Simulation summary

Calculations on the lead gallium niobium oxide PbGaNbO6 in P312 with HSE06 yield a calculated band gap of 2.8 eV.
Calculations on TlBi2O2Cl5 in C2/m with HSE06+D3 yield a volume of 22 Å³ per atom.